Calculated properties

B3LYP-D4/C-PCM predicts that water-solvated Si(NHSiH$_{3}$)F$_{2}$-NHSiH$_{3}$ (before any attack on the bond shown by the dash) has a Si–N distance to the leaving group of 1.686 Å. B3LYP-D4/C-PCM gives the fourth intermediate in the aqueous cleavage of the Si-N bond of Si(NH2)F2-N(SiH3)2 (a cluster model of silicon nitride) by HF2⁻ (3 further explicit waters, etchant at 1 mol/L, associative path; at this point: adduct) a Si–N distance to the leaving group of 1.825 Å, a Si-O bond length (entering group) of 1.784 Å and a ∠(new ligand–central atom–leaving group) of 94 degrees. B3LYP-D4/C-PCM gives the second intermediate in the aqueous cleavage of the Si-N bond of SiF3-NHSiH3 (a cluster model of silicon nitride) by H2F3⁻ (3 further explicit waters, etchant at 1 mol/L, associative path; at this point: adduct) a Si–N distance to the leaving group of 1.905 Å. B3LYP-D4/C-PCM gives the first intermediate in the aqueous cleavage of the Si-N bond of SiF3-N(SiH3)2 (a cluster model of silicon nitride) by H2F3⁻ (3 further explicit waters, etchant at 1 mol/L, associative path; at this point: adduct) a Si–N distance to the leaving group of 1.731 Å. B3LYP-D4/C-PCM gives the sixth transition state in the aqueous cleavage of the Si-N bond of Si(NH2)2F-NHSiH3 (a cluster model of silicon nitride) by H2F3⁻ (3 further explicit waters, etchant at 1 mol/L, associative path; at this point: Si-N breaks) a Si–N distance to the leaving group of 3.103 Å and an imaginary-mode frequency ν$_{i}$ (magnitude) of 110 1/cm. B3LYP-D4/C-PCM predicts that the second intermediate in the aqueous cleavage of the Si-N bond of Si(NH2)3-NHSi(OH)3 (a cluster model of silicon nitride) by HF with H3O⁺ (3 further explicit waters, etchant at 1 mol/L, its parts already together, associative path; at this point: adduct) has a Si–N distance to the leaving group of 1.791 Å. B3LYP-D4/C-PCM gives the first activated complex formed as NH$_{3}$ breaks the Si–N bond of Si(NH$_{2}$)$_{2}$(OH)–NHSiH$_{3}$ (a cluster mimicking silicon nitride) in aqueous medium (3 further explicit waters, etchant at 1 mol/L, associative path; at this point: Si-N forms) a Si–N distance to the leaving group of 1.722 Å, an imaginary-mode frequency ν$_{i}$ (magnitude) of 94 1/cm, a forming Si–N bond distance of 2.685 Å and an angle between the forming bond and the leaving-group bond of 79 degrees. B3LYP-D4/C-PCM predicts that the first intermediate in the aqueous cleavage of the Si-N bond of Si(CH2SiH3)(OH)2-NHSiH3 (a cluster model of SiCN) by water (helped by H3PO4) (3 further explicit waters, etchant at 1 mol/L, associative path; at this point: adduct) has a Si–N distance to the leaving group of 2.030 Å. B3LYP-D4/C-PCM gives transition state 2 of the aqueous Si(OH)$_{3}$-NH$_{2}$ + H$_{3}$PO$_{4}$ reaction (Si-N cleavage, silicon nitride cluster model) (1 further explicit water, etchant at 1 mol/L, associative path; at this point: Si-N breaks and H transfer) a Si–N distance to the leaving group of 3.018 Å and an imaginary-mode frequency ν$_{i}$ (magnitude) of 138 1/cm. ωB97X-D3(BJ) predicts that the vapor-phase ligand metathesis of SiH$_{3}$N(CH$_{3}$)$_{2}$ with SiH$_{2}$I$_{2}$ giving SiH$_{3}$I and SiH$_{2}$IN(CH$_{3}$)$_{2}$ has a length of the first reactant's silicon–nitrogen bond undergoing reaction of 1.72 Å, a Si–N Mayer bond order in the first reactant (reacting bond) of 1.11, a q(Si) (Hirshfeld, reactant 1) of 0.34 e, a Si–I interatomic distance for the bond undergoing reaction in the second reactant of 2.41 Å, a second-reactant Mayer bond order for the Si–I bond that undergoes reaction of 1.18 and a Hirshfeld charge on Si in the second reactant of 0.24 e. B3LYP-D4/C-PCM gives TS2 of the aqueous Si(CH$_{3}$)(OH)$_{2}$-NHSiH$_{3}$ + HF + H$_{3}$O⁺ reaction (Si–N cleavage, cluster model of SiCN) (3 further explicit waters, etchant at 1 mol/L, its parts already together, associative path; at this point: H transfer) a Si–N distance to the leaving group of 2.033 Å and an imaginary-mode frequency ν$_{i}$ (magnitude) of 208 1/cm. B3LYP-D4/C-PCM predicts that the first transition state in the aqueous cleavage of the Si-N bond of Si(OSiH3)3-NHSiH3 (a cluster model of silicon oxynitride) by HF (3 further explicit waters, etchant at 1 mol/L, associative path; at this point: Si-F forms and H transfer) has a Si–N distance to the leaving group of 1.725 Å, an imaginary-mode frequency ν$_{i}$ (magnitude) of 168 1/cm, a forming Si–F bond distance of 2.148 Å and an angle between the forming bond and the leaving-group bond of 82 degrees. B3LYP-D4/C-PCM predicts that the first intermediate in silicon nitride wet etching, modeled as aqueous Si-N hydrolysis of the Si(NH$_{2}$)$_{3}$-N(SiH$_{3}$)$_{2}$ cluster with assistance from NH$_{3}$ (3 further explicit waters, etchant at 1 mol/L, associative path; at this point: adduct) has a Si–N distance to the leaving group of 1.801 Å, a Si-O bond length (entering group) of 1.854 Å and a ∠(new ligand–central atom–leaving group) of 89 degrees. ωB97X-D3(BJ) predicts that the transition state of the gas-phase reaction C6H5NH2 + Si(NH2)4 → NH3 + Si(NH2)3(NHC6H5) (singlet path; second reactant: a molecular model of an amino group; surface modeled: silicon nitride) has a forming Si–N bond length of 2.23 Å and a Mayer bond order of the developing silicon–nitrogen bond of 0.48. B3LYP-D4/C-PCM predicts that transition state 1 of the Si(NH$_{2}$)$_{2}$(OH)-NHSiH$_{3}$ + OH⁻ reaction in water (Si-N cleavage, silicon nitride cluster model) (1 further explicit water, etchant at 1 mol/L, associative path; at this point: Si-O forms) has a Si–N distance to the leaving group of 1.741 Å, an imaginary-mode frequency ν$_{i}$ (magnitude) of 181 1/cm, a forming Si–O bond distance of 2.413 Å and an angle between the forming bond and the leaving-group bond of 80 degrees. B3LYP-D4/C-PCM gives the fifth intermediate in the aqueous cleavage of the Si-N bond of Si(OH)-NH at a corner of the cage Si4(NH)6, whose other corners bear H (a cluster model of silicon nitride) by water (helped by H3PO4) (3 further explicit waters, etchant at 1 mol/L, associative path; at this point: adduct) a Si–N distance to the leaving group of 2.057 Å. B3LYP-D4/C-PCM gives the first intermediate in the cleavage of the Si–N bond of the SiCN cluster model Si(CH$_{3}$)$_{2}$(NH$_{2}$)-NHSiH$_{3}$ by HF$_{2}$⁻ in water (3 further explicit waters, etchant at 1 mol/L, associative path; at this point: adduct) a Si–N distance to the leaving group of 1.759 Å, a Si-F bond length (entering group) of 1.763 Å and a ∠(new ligand–central atom–leaving group) of 89 degrees. ωB97X-D3(BJ) predicts that the gas-phase silylation Si(CH3)3(N(CH3)2) + Si2H6 → CH3Si(CH3)2SiH3 + SiH3N(CH3)2 has a length of the first reactant's silicon–nitrogen bond undergoing reaction of 1.74 Å, a Si–N Mayer bond order in the first reactant (reacting bond) of 1.07, a q(Si) (Hirshfeld, reactant 1) of 0.41 e, a d(Si–Si) of the reacting bond in the second reactant of 2.33 Å, a Si–Si Mayer BO (reacting bond of reactant 2) of 0.95 and a q(Si) (Hirshfeld, reacting atom of reactant 2) of 0.2 e. ωB97X-D3(BJ) predicts that the reactant complex of the gas-phase silylation Cu(iPr-amd) + Si2H6 → Cu(SiH3) + SiH3N(C(CH3)(NCH(CH3)2))(CH(CH3)2) (singlet; iPr-amd: N,N'-diisopropylacetamidinate) has a silicon–nitrogen distance for the bond that the reaction forms of 3.54 Å and a MBO(Si–N) for the bond formed during the reaction of 0.03. B3LYP-D4/C-PCM predicts that the second transition state in the aqueous cleavage of the Si-N bond of SiH(OH)2-NHSiH3 (a cluster model of silicon nitride) by acid hydrolysis with H3O⁺ (3 further explicit waters, etchant at 1 mol/L, associative path; at this point: Si-N breaks and H transfer) has a Si–N distance to the leaving group of 2.665 Å and an imaginary-mode frequency ν$_{i}$ (magnitude) of 272 1/cm. B3LYP-D4/C-PCM gives the fifth intermediate in the aqueous cleavage of the Si-N bond of Si(NH2)3-N(SiH3)2 (a cluster model of silicon nitride) by water (helped by HF) (3 further explicit waters, etchant at 1 mol/L, associative path; at this point: adduct) a Si–N distance to the leaving group of 1.821 Å. B3LYP-D4/C-PCM gives the sixth transition state in the aqueous cleavage of the Si-N bond of SiF3-N(SiH3)2 (a cluster model of silicon nitride) by water (helped by F⁻) (3 further explicit waters, etchant at 1 mol/L, associative path; at this point: Si-N breaks) a Si–N distance to the leaving group of 2.299 Å and an imaginary-mode frequency ν$_{i}$ (magnitude) of 187 1/cm. ωB97X-D3(BJ) predicts that the gas-phase reaction Si(CH3)2(N(CH3)2)2 + cyclo[CH2SiH2CH2SiH2] → Si(CH3)2(N(CH3)2)(CH2SiH2CH2SiH2N(CH3)2) (second reactant: a molecular model of a carbosilane ring of two Si; surface modeled: a low-k organosilicate) has a length of the first reactant's silicon–nitrogen bond undergoing reaction of 1.73 Å, a Si–N Mayer bond order in the first reactant (reacting bond) of 1.09, a q(Si) (Hirshfeld, reactant 1) of 0.43 e, a Si–C interatomic distance for the bond undergoing reaction in the second reactant of 1.89 Å, a second-reactant Mayer bond order for the Si–C bond that undergoes reaction of 1.03 and a q(Si) (Hirshfeld, reacting atom of reactant 2) of 0.34 e. B3LYP-D4/C-PCM gives the intermediate in the aqueous cleavage of the Si-N bond of Si(OH)3-NHSi(OH)3 (a cluster model of silicon nitride) by water (helped by H3PO4) (3 further explicit waters, etchant at 1 mol/L, associative path; at this point: adduct) a Si–N distance to the leaving group of 1.994 Å. B3LYP-D4/C-PCM predicts that the second intermediate in the aqueous cleavage of the Si-N bond of Si(NH2)3-NHSiH3 (a cluster model of silicon nitride) by H3PO4 with H3O⁺ (3 further explicit waters, etchant at 1 mol/L, its parts already together, associative path; at this point: adduct) has a Si–N distance to the leaving group of 1.706 Å, a Si-O bond length (entering group) of 1.645 Å and a ∠(new ligand–central atom–leaving group) of 125 degrees. B3LYP-D4/C-PCM gives the second transition state in the aqueous cleavage of the Si-N bond of SiH(NH2)2-NHSiH3 (a cluster model of hydrogen-rich nitride or polysilazane) by HF (3 further explicit waters, etchant at 1 mol/L, associative path; at this point: H transfer) a Si–N distance to the leaving group of 1.722 Å and an imaginary-mode frequency ν$_{i}$ (magnitude) of 432 1/cm. B3LYP-D4/C-PCM gives the third transition state for Si–N bond breaking in silicon nitride wet etching by aqueous OH⁻ (cluster model Si(NH$_{2}$)F$_{2}$-N(SiH$_{3}$)$_{2}$) (3 further explicit waters, etchant at 1 mol/L, associative path; at this point: Si-O forms and H transfer) a Si–N distance to the leaving group of 1.758 Å, an imaginary-mode frequency ν$_{i}$ (magnitude) of 79 1/cm, a forming Si–O bond distance of 2.818 Å and an angle between the forming bond and the leaving-group bond of 175 degrees. B3LYP-D4/C-PCM gives the first transition state in the aqueous cleavage of the Si-N bond of SiCl(OH)2-NHSiH3 (a cluster model of nitride with leftover Cl) by HF (3 further explicit waters, etchant at 1 mol/L, associative path; at this point: Si-F forms and 2 H transfers) a Si–N distance to the leaving group of 1.703 Å, an imaginary-mode frequency ν$_{i}$ (magnitude) of 187 1/cm, a forming Si–F bond distance of 2.298 Å and an angle between the forming bond and the leaving-group bond of 83 degrees. B3LYP-D4/C-PCM gives the second intermediate in the aqueous cleavage of the Si-N bond of Si(OH)3-NHSiF3 (a cluster model of silicon nitride) by HF (3 further explicit waters, etchant at 1 mol/L, associative path; at this point: adduct) a Si–N distance to the leaving group of 2.186 Å, a Si-F bond length (entering group) of 1.668 Å and a ∠(new ligand–central atom–leaving group) of 174 degrees. B3LYP-D4/C-PCM gives the second transition state in the aqueous cleavage of the Si-N bond of Si(NH2)3-NH2 (a cluster model of silicon nitride) by water (helped by F⁻) (3 further explicit waters, etchant at 1 mol/L, associative path; at this point: Si-N breaks) a Si–N distance to the leaving group of 2.735 Å and an imaginary-mode frequency ν$_{i}$ (magnitude) of 90 1/cm. B3LYP-D4/C-PCM predicts that the second transition state in the aqueous cleavage of the Si-N bond of Si(OH)3-NHSiF3 (a cluster model of silicon nitride) by acid hydrolysis with H3O⁺ (3 further explicit waters, etchant at 1 mol/L, associative path; at this point: Si-N breaks and H transfer) has a Si–N distance to the leaving group of 2.268 Å and an imaginary-mode frequency ν$_{i}$ (magnitude) of 488 1/cm. B3LYP-D4/C-PCM gives the second transition state in the aqueous cleavage of the Si-N bond of Si(OPO(OH)2)(OH)2-NHSiH3 (a cluster model of nitride in phosphoric acid) by HF2⁻ (3 further explicit waters, etchant at 1 mol/L, associative path; at this point: 3 H transfers) a Si–N distance to the leaving group of 1.794 Å and an imaginary-mode frequency ν$_{i}$ (magnitude) of 456 1/cm.